First-principles data

crystal, symmetry, case, functional, remark, result
SnGe3B12, Ima2, (0 0 1)-oriented surface, r2SCAN, may be polar, specific surface energy 1.6 J m⁻²
ZrW2N4, Cc, -, r2SCAN, -, formation enthalpy -1.1 eV per atom
CaLu3AlSiO9, P21/c, -, HSE06, -, computed Eg^dir 6.06 eV
HgCd2Te3, Cmc21, -, HSE06, -, computed bandgap 1.1 eV
Lu2Br5Cl, Pnc2, -, r2SCAN, -, computed Eg^dir 4.52 eV
Be6PN3, Ia-3, -, r2SCAN, -, calculated density 2.43 g/cm³; signed distance to the hull of all other phases (positive above) 277 meV atom⁻¹; crystal binding energy relative to isolated atoms 4.77 eV per atom
MgZrSb2O8, Immm, "temperature: 300, grain: 20", HSE06, -, "phonon thermal conductivity in the direction of highest conductivity at 300 K from HSE06 Boltzmann transport calculations 26.62 W/(m·K); average lattice thermal conductivity without isotope scattering at 300 K from the Boltzmann transport equation using HSE06 22.00 W/(m·K); fractional four-phonon scattering rate Γ4/Γ_tot of heat-carrying phonons at 300 K from the HSE06 Boltzmann transport equation (BTE) 4.0 %; κ-weighted median phonon MFP (HSE06, BTE, 300 K) 73.2 nm; κph(300 K) along a from HSE06 Boltzmann transport calculations 14.93 W/(m·K); lattice thermal conductivity along the b axis at 300 K from the Boltzmann transport equation with HSE06 23.54 W/(m·K)"
CdMn7In16O32, P-43m, "temperature: 300, grain: 50", Boltzmann equation in r2SCAN+U, without scattering by spins, Tr(κph)/3 at 300 K from the phonon Boltzmann equation at the r2SCAN+U level 15.64 W/(m·K); smallest principal value of the lattice thermal conductivity tensor at 300 K from the Boltzmann transport equation with r²SCAN+U 15.64 W/(m·K); ratio of maximum to minimum directional lattice thermal conductivity at 300 K from the Boltzmann transport equation with r2SCAN+U 1.00; average lattice thermal conductivity at 300 K for a grain size of 50 nm (r2SCAN+U) 4.1 W/(m·K)
KCdInSb2, Pnma, -, rev-vdW-DF2, -, total magnetic moment per atom 0.0 μ_B/atom
CuNbSe3, Pnma, temperature: 300, "Boltzmann equation in PET-MAD, on a structure that the potential relaxed and DFT didn't", -, "average lattice thermal conductivity at 300 K from the Boltzmann transport equation with a machine-learned potential 2.39 W/(m·K); κL along the highest-κL direction (BTE, MLIP, 300 K) 5.29 W/(m·K); lattice thermal conductivity along the least conductive direction at 300 K (BTE, machine-learned potential) 0.63 W/(m·K); lattice thermal conductivity anisotropy ratio κ_max/κ_min at 300 K (BTE, machine-learned potential) 8.41; average lattice thermal conductivity without isotope scattering at 300 K from the Boltzmann transport equation with a machine-learned interatomic potential 2.41 W/(m·K); mean ratio of phonon linewidth to phonon frequency at 300 K from the Boltzmann equation with MLIP force constants 2.00 %"
Cu2GaAlS4, I-4, -, r2SCAN, -, calculated density 3.96 g/cm³; signed distance to the hull of all other phases (positive above) 1 meV atom⁻¹; crystal binding energy relative to isolated atoms 4.09 eV per atom
LiMgTaO3, Imm2, -, r2SCAN+rVV10, -, bulk modulus 185 GPa
AgGaTeS, Cc, -, r2SCAN, -, elastic shear modulus 19 GPa; modulus of elasticity 51 GPa
Ga2Te5, Cmc21, -, r2SCAN+rVV10, -, "κph,a (300 K, r2SCAN BTE) 5.87 W/(m·K); lattice contribution to the thermal conductivity along b at 300 K (Boltzmann transport, r2SCAN meta-GGA) 1.34 W/(m·K); r2SCAN BTE lattice thermal conductivity along c at 300 K 0.67 W/(m·K); phonon mean-free-path at a normalised accumulated thermal conductivity of 0.5 at 300 K (Peierls–Boltzmann equation, r²SCAN) 26.2 nm; r2SCAN-BTE orientationally averaged lattice thermal conductivity at 300 K in the isotopically pure limit 2.67 W/(m·K); four-phonon scattering rate of heat-carrying phonons normalized to their total rate at 300 K (Boltzmann equation, r2SCAN functional) 9.2 %"
Ba2CuO3, C2/m, -, r2SCAN+U, -, bulk modulus 81 GPa
TlNbSe3, Cmc21, -, r2SCAN+rVV10, -, "max. principal κL (300 K, BTE, r2SCAN) 2.43 W/(m·K)"
Li4ZnGa2, R-3m, (0001)-oriented surface, r2SCAN, -, vacuum work function 2.7 eV
SrAg2Si2, I4/mmm, -, the RPA on the rivals' mixture (on r2SCAN's orbitals), -, energy above the mixture of competing phases (RPA) 41 meV atom⁻¹
ZnAu2SnS4, C2/m, -, r2SCAN, -, bulk modulus 69 GPa
Ba2Ag3InSn4, P-4m2, -, r2SCAN, -, total magnetic moment per atom 0.0 μ_B/atom
SrBeAl(BO3)2F, R3, -, HSE06, -, computed Eg^dir 5.89 eV
LiSbO2, Pbcn, -, G0W0 from r2SCAN, -, computed minimum direct G0W0 band gap without excitonic effects 5.41 eV
Pt2GeP2Se, Pc, temperature: 300, "Boltzmann equation in PET-MAD, on a structure that the potential relaxed and DFT didn't", -, "ratio of coherences' conductivity κC to total lattice thermal conductivity at 300 K (Boltzmann equation, machine-learned force field) 0.26 %; relative weight of the four-phonon channel in the scattering of phonons that carry heat, from MLIP-based Boltzmann transport at 300 K 2.9 %; thermal-conductivity-weighted median phonon mean free path at 300 K from the BTE with a machine-learning interatomic potential 171.1 nm; κph(300 K) along a from Boltzmann transport with a machine-learned force field 23.90 W/(m·K); lattice thermal conductivity κb at 300 K from BTE calculations with an ML potential 24.11 W/(m·K); lattice thermal conductivity κL in the c direction at 300 K from the phonon BTE with a machine learning interatomic potential 26.52 W/(m·K)"
Lu3BiMo2O12, P2/c, -, r2SCAN+U, -, bulk modulus 166 GPa